Calculated properties

When Ca3Mg2AgTl6Al3 (F222) is calculated with SevenNet-l3i5 (machine-learned potential) (remark: doubtful: it relaxed to a cell whose proportions differ from the given one's by over 8%), the maximum zone-centre vibrational frequency of the computational cell is 233.8 1/cm.